| formula | symmetry | case | theory | result |
|---|---|---|---|---|
| YAgSn2 | P4/mmm | 119Sn Mössbauer spectrum | r2SCAN | Sn isomer shift relative to CaSnO₃ or SnO₂ 2.25 mm/s; quadrupole splitting ΔEQ of Sn -1.79 mm/s; principal component of the electric field gradient at the tin site 20.6 ×10²¹ V/m²; asymmetry parameter of the electric field gradient at Sn 0.56 |
| rock-salt SnS | Fm-3m | 119Sn Mössbauer spectrum | r2SCAN | Sn isomer shift relative to CaSnO₃ or SnO₂ 3.83 mm/s; quadrupole splitting ΔEQ of Sn 0.00 mm/s |
| Bi1 Pd5 Sn1 | P4/mmm | tin-119 Mössbauer spectra | r2SCAN | Sn isomer shift relative to CaSnO₃ or SnO₂ 1.55 mm/s; quadrupole splitting ΔEQ of Sn 0.21 mm/s; principal component of the electric field gradient at the tin site -2.54 ×10²¹ V/m²; asymmetry parameter of the electric field gradient at Sn 0.00 |
| Au7 Ca3 Ge2 Sn2 | Imm2 | tin-119 Mössbauer spectra | r2SCAN | Sn isomer shift relative to CaSnO₃ or SnO₂ 1.97 mm/s; quadrupole splitting ΔEQ of Sn -0.91 mm/s; principal component of the electric field gradient at the tin site 10.2 ×10²¹ V/m²; asymmetry parameter of the electric field gradient at Sn 0.71 |
| Ac1 Ca2 N1 Sn1 | P4/mmm | tin-119 Mössbauer spectra | r2SCAN+rVV10 | Sn isomer shift relative to CaSnO₃ or SnO₂ 1.76 mm/s; quadrupole splitting ΔEQ of Sn -0.40 mm/s; principal component of the electric field gradient at the tin site 4.80 ×10²¹ V/m²; asymmetry parameter of the electric field gradient at Sn 0.00 |
| La3SnSb | Cmmm | 119Sn Mössbauer spectrum | r2SCAN+rVV10 | Sn isomer shift relative to CaSnO₃ or SnO₂ 1.90 mm/s; quadrupole splitting ΔEQ of Sn 0.74 mm/s; principal component of the electric field gradient at the tin site 7.72 ×10²¹ V/m²; asymmetry parameter of the electric field gradient at Sn 0.98 |
| Ac1 Cl8 K1 Sn2 | P-1 | tin-119 Mössbauer spectra | r2SCAN+rVV10 | Sn isomer shift relative to CaSnO₃ or SnO₂ 3.93 mm/s; quadrupole splitting ΔEQ of Sn 1.15 mm/s; principal component of the electric field gradient at the tin site -13.8 ×10²¹ V/m²; asymmetry parameter of the electric field gradient at Sn 0.16 |
| Ir1 Sn1 Zr1 | P-62c | tin-119 Mössbauer spectra | r2SCAN | Sn isomer shift relative to CaSnO₃ or SnO₂ 1.45 mm/s; quadrupole splitting ΔEQ of Sn 0.48 mm/s; principal component of the electric field gradient at the tin site 4.97 ×10²¹ V/m²; asymmetry parameter of the electric field gradient at Sn 0.99 |
| Ag1 Ga6 Sn1 | P-1 | tin-119 Mössbauer spectra | r2SCAN | Sn isomer shift relative to CaSnO₃ or SnO₂ 2.54 mm/s; quadrupole splitting ΔEQ of Sn 1.07 mm/s; principal component of the electric field gradient at the tin site -12.8 ×10²¹ V/m²; asymmetry parameter of the electric field gradient at Sn 0.19 |
| C₉H₂₇Si₃Sn | R32 | tin-119 Mössbauer spectra | r2SCAN+rVV10 | Sn isomer shift relative to CaSnO₃ or SnO₂ 1.58 mm/s; quadrupole splitting ΔEQ of Sn -0.75 mm/s; principal component of the electric field gradient at the tin site 9.08 ×10²¹ V/m²; asymmetry parameter of the electric field gradient at Sn 0.00 |
| Au3SnP7 | P21/m | 119Sn Mössbauer spectrum | r2SCAN | Sn isomer shift relative to CaSnO₃ or SnO₂ 1.81 mm/s; quadrupole splitting ΔEQ of Sn 0.73 mm/s; principal component of the electric field gradient at the tin site -8.71 ×10²¹ V/m²; asymmetry parameter of the electric field gradient at Sn 0.33 |
| La2 Si2 Sn1 | P4/mbm | tin-119 Mössbauer spectra | r2SCAN | Sn isomer shift relative to CaSnO₃ or SnO₂ 2.37 mm/s; quadrupole splitting ΔEQ of Sn 1.92 mm/s; principal component of the electric field gradient at the tin site -23.1 ×10²¹ V/m²; asymmetry parameter of the electric field gradient at Sn 0.00 |
| Sn1 Ta3 V8 | P3m1 | tin-119 Mössbauer spectra | r2SCAN | Sn isomer shift relative to CaSnO₃ or SnO₂ 1.21 mm/s; quadrupole splitting ΔEQ of Sn -0.07 mm/s; principal component of the electric field gradient at the tin site 0.79 ×10²¹ V/m²; asymmetry parameter of the electric field gradient at Sn 0.00 |
| Cr5 Se8 Sn1 | Cm | tin-119 Mössbauer spectra | r2SCAN | Sn isomer shift relative to CaSnO₃ or SnO₂ 3.56 mm/s; quadrupole splitting ΔEQ of Sn -0.40 mm/s; principal component of the electric field gradient at the tin site 4.72 ×10²¹ V/m²; asymmetry parameter of the electric field gradient at Sn 0.24 |
| K4SnCl6 | R-3c | 119Sn Mössbauer spectrum | r2SCAN+rVV10 | Sn isomer shift relative to CaSnO₃ or SnO₂ 4.36 mm/s; quadrupole splitting ΔEQ of Sn 0.06 mm/s; principal component of the electric field gradient at the tin site -0.70 ×10²¹ V/m²; asymmetry parameter of the electric field gradient at Sn 0.00 |
| Mg1 Nd2 O6 Sn1 | P2₁/c | tin-119 Mössbauer spectra | r2SCAN | Sn isomer shift relative to CaSnO₃ or SnO₂ 0.13 mm/s; quadrupole splitting ΔEQ of Sn 0.18 mm/s; principal component of the electric field gradient at the tin site -2.04 ×10²¹ V/m²; asymmetry parameter of the electric field gradient at Sn 0.69 |
| Ba1 Sn2 | Fd-3m | tin-119 Mössbauer spectra | r2SCAN | Sn isomer shift relative to CaSnO₃ or SnO₂ 2.43 mm/s; quadrupole splitting ΔEQ of Sn -1.15 mm/s; principal component of the electric field gradient at the tin site 13.8 ×10²¹ V/m²; asymmetry parameter of the electric field gradient at Sn 0.00 |
| Nb1 Rh2 Sn1 | I4/mmm | tin-119 Mössbauer spectra | r2SCAN | Sn isomer shift relative to CaSnO₃ or SnO₂ 1.32 mm/s; quadrupole splitting ΔEQ of Sn -0.81 mm/s; principal component of the electric field gradient at the tin site 9.77 ×10²¹ V/m²; asymmetry parameter of the electric field gradient at Sn 0.00 |
| LaIr2SnAs | P4/nmm | 119Sn Mössbauer spectrum | r2SCAN | Sn isomer shift relative to CaSnO₃ or SnO₂ 1.52 mm/s; quadrupole splitting ΔEQ of Sn 0.41 mm/s; principal component of the electric field gradient at the tin site -4.89 ×10²¹ V/m²; asymmetry parameter of the electric field gradient at Sn 0.00 |
| CaCu3Sn4O12 | Im-3 | 119Sn Mössbauer spectrum | r2SCAN | Sn isomer shift relative to CaSnO₃ or SnO₂ 0.06 mm/s; quadrupole splitting ΔEQ of Sn 0.09 mm/s; principal component of the electric field gradient at the tin site -1.14 ×10²¹ V/m²; asymmetry parameter of the electric field gradient at Sn 0.00 |
| Cu2 Sn1 | Fd-3m | tin-119 Mössbauer spectra | r2SCAN | Sn isomer shift relative to CaSnO₃ or SnO₂ 2.37 mm/s; quadrupole splitting ΔEQ of Sn 0.00 mm/s |
| olivine-type Mg₂SnS₄ | - | tin-119 Mössbauer spectra | r2SCAN | Sn isomer shift relative to CaSnO₃ or SnO₂ 1.31 mm/s; quadrupole splitting ΔEQ of Sn 0.34 mm/s; principal component of the electric field gradient at the tin site -3.75 ×10²¹ V/m²; asymmetry parameter of the electric field gradient at Sn 0.72 |
| Cl6 In1 Li1 Sn1 | P-31c | tin-119 Mössbauer spectra | r2SCAN+rVV10 | Sn isomer shift relative to CaSnO₃ or SnO₂ 4.38 mm/s; quadrupole splitting ΔEQ of Sn 0.05 mm/s; principal component of the electric field gradient at the tin site -0.55 ×10²¹ V/m²; asymmetry parameter of the electric field gradient at Sn 0.00 |
| tin ditelluride (SnTe₂) | I-42d | tin-119 Mössbauer spectra | r2SCAN+rVV10 | Sn isomer shift relative to CaSnO₃ or SnO₂ 1.84 mm/s; quadrupole splitting ΔEQ of Sn -0.11 mm/s; principal component of the electric field gradient at the tin site 1.33 ×10²¹ V/m²; asymmetry parameter of the electric field gradient at Sn 0.00 |
| AuSn2 | R-3m | 119Sn Mössbauer spectrum | r2SCAN | Sn isomer shift relative to CaSnO₃ or SnO₂ 2.62 mm/s; quadrupole splitting ΔEQ of Sn 0.63 mm/s; principal component of the electric field gradient at the tin site -7.65 ×10²¹ V/m²; asymmetry parameter of the electric field gradient at Sn 0.00 |
| K1 Na1 S3 Sn1 | Cmcm | tin-119 Mössbauer spectra | r2SCAN+rVV10 | Sn isomer shift relative to CaSnO₃ or SnO₂ 1.36 mm/s; quadrupole splitting ΔEQ of Sn 1.67 mm/s; principal component of the electric field gradient at the tin site -19.6 ×10²¹ V/m²; asymmetry parameter of the electric field gradient at Sn 0.42 |
| stannic fluoride (SnF₄) | Ccce | tin-119 Mössbauer spectra | r2SCAN+rVV10 | Sn isomer shift relative to CaSnO₃ or SnO₂ -0.38 mm/s; quadrupole splitting ΔEQ of Sn -0.62 mm/s; principal component of the electric field gradient at the tin site 7.34 ×10²¹ V/m²; asymmetry parameter of the electric field gradient at Sn 0.39 |
| Ni1 Rh1 Sn4 | I4/mcm | tin-119 Mössbauer spectra | r2SCAN | Sn isomer shift relative to CaSnO₃ or SnO₂ 2.03 mm/s; quadrupole splitting ΔEQ of Sn 0.58 mm/s; principal component of the electric field gradient at the tin site -6.62 ×10²¹ V/m²; asymmetry parameter of the electric field gradient at Sn 0.59 |
| Cu1 Pd1 Sn1 Y1 | F-43m | tin-119 Mössbauer spectra | r2SCAN | Sn isomer shift relative to CaSnO₃ or SnO₂ 1.52 mm/s; quadrupole splitting ΔEQ of Sn 0.00 mm/s |
| Co1 Sn4 | Ccce | tin-119 Mössbauer spectra | r2SCAN | Sn isomer shift relative to CaSnO₃ or SnO₂ 2.23 mm/s; quadrupole splitting ΔEQ of Sn -1.19 mm/s; principal component of the electric field gradient at the tin site 13.4 ×10²¹ V/m²; asymmetry parameter of the electric field gradient at Sn 0.66 |
| Sc2InSn2 | P4/mbm | 119Sn Mössbauer spectrum | r2SCAN | Sn isomer shift relative to CaSnO₃ or SnO₂ 1.92 mm/s; quadrupole splitting ΔEQ of Sn 1.39 mm/s; principal component of the electric field gradient at the tin site -16.7 ×10²¹ V/m²; asymmetry parameter of the electric field gradient at Sn 0.10 |
| ordered BaZn₂Sn₀.₅Si₁.₅ | P4mm | tin-119 Mössbauer spectra | r2SCAN | Sn isomer shift relative to CaSnO₃ or SnO₂ 1.81 mm/s; quadrupole splitting ΔEQ of Sn -0.96 mm/s; principal component of the electric field gradient at the tin site 11.6 ×10²¹ V/m²; asymmetry parameter of the electric field gradient at Sn 0.00 |